compound  space group  method  result
KLaSe2  P63/mmc  r2SCAN+SOC  valence-band spin splitting Δv 0.00 meV; VB spin-splitting coefficient α 0.00 eV Å; spin-orbit-induced spin splitting in the conduction band 0.00 meV; CB spin-splitting coefficient α 0.00 eV Å
Cd2InPaO6  R3  r2SCAN+SOC  valence-band spin splitting Δv 22 meV; VB spin-splitting coefficient α 0.19 eV Å; spin-orbit-induced spin splitting in the conduction band 0.00 meV
Rb2Li4BiSb  No. 25  r2SCAN+SOC  valence-band spin splitting Δv 0.00 meV; spin-orbit-induced spin splitting in the conduction band 0.00 meV; CB spin-splitting coefficient α 0.14 eV Å
NaLi2AgS2  No. 72  r2SCAN+SOC  valence-band spin splitting Δv 0.00 meV; VB spin-splitting coefficient α 0.00 eV Å; spin-orbit-induced spin splitting in the conduction band 0.00 meV; CB spin-splitting coefficient α 0.00 eV Å
normal spinel Mg2TiO4  Fd-3m  r2SCAN+SOC  valence-band spin splitting Δv 0.00 meV; VB spin-splitting coefficient α 0.00 eV Å; spin-orbit-induced spin splitting in the conduction band 0.00 meV; CB spin-splitting coefficient α 0.00 eV Å
Fr4Ca3H10  No. 139  r2SCAN+SOC  valence-band spin splitting Δv 0.00 meV; VB spin-splitting coefficient α 0.00 eV Å; spin-orbit-induced spin splitting in the conduction band 0.00 meV; CB spin-splitting coefficient α 0.00 eV Å
Ag2Hf(BO3)2  No. 12  r2SCAN+SOC  valence-band spin splitting Δv 0.00 meV; VB spin-splitting coefficient α 0.00 eV Å; spin-orbit-induced spin splitting in the conduction band 0.00 meV; CB spin-splitting coefficient α 0.00 eV Å
Ca4Ta2O9  No. 14  r2SCAN+SOC  valence-band spin splitting Δv 0.00 meV; VB spin-splitting coefficient α 0.00 eV Å; spin-orbit-induced spin splitting in the conduction band 0.00 meV; CB spin-splitting coefficient α 0.00 eV Å
Li5AlSi2O8  No. 5  r2SCAN+SOC  valence-band spin splitting Δv 0.00 meV; spin-orbit-induced spin splitting in the conduction band 0.00 meV
Se2F  No. 1  r2SCAN+SOC  valence-band spin splitting Δv 0.00 meV; spin-orbit-induced spin splitting in the conduction band 5 meV; CB spin-splitting coefficient α 0.07 eV Å
Li2CdSiS4  No. 31  r2SCAN+SOC  valence-band spin splitting Δv 0.00 meV; spin-orbit-induced spin splitting in the conduction band 0.00 meV
Hf3SiO8  No. 121  r2SCAN+SOC  valence-band spin splitting Δv 0.00 meV; spin-orbit-induced spin splitting in the conduction band 7 meV; CB spin-splitting coefficient α 0.13 eV Å
ordered Rb0.5Li0.5Br  No. 63  r2SCAN+SOC  valence-band spin splitting Δv 0.00 meV; VB spin-splitting coefficient α 0.00 eV Å; spin-orbit-induced spin splitting in the conduction band 0.00 meV; CB spin-splitting coefficient α 0.00 eV Å
Ta2Si2O8(SO4)  No. 9  r2SCAN+SOC  valence-band spin splitting Δv 0.00 meV; spin-orbit-induced spin splitting in the conduction band 75 meV
In2SiF8  No. 12  r2SCAN+SOC  valence-band spin splitting Δv 0.00 meV; VB spin-splitting coefficient α 0.00 eV Å; spin-orbit-induced spin splitting in the conduction band 0.00 meV; CB spin-splitting coefficient α 0.00 eV Å
C12H13ClN2OS  No. 2  r2SCAN+SOC  valence-band spin splitting Δv 0.00 meV; VB spin-splitting coefficient α 0.00 eV Å; spin-orbit-induced spin splitting in the conduction band 0.00 meV; CB spin-splitting coefficient α 0.00 eV Å